Calculations on a Ge dangling bond (backed by three Ge) near the interface of GeO2 on Ge(001) (1.5 Å into the Ge from interface 2, total charge -1, reaction: Ge-H + H in a bond of the channel → bare Ge + H2) with HSE06 (remark: one path at one site in one model; the bonds that change differ from those named; may include a change elsewhere in the stack; the products have a lower arrangement; not checked against measurements) yield an energy of the final state relative to the neutral dangling bond alone, H2 in the gas and an electron at the conduction edge of Ge of -0.16 eV.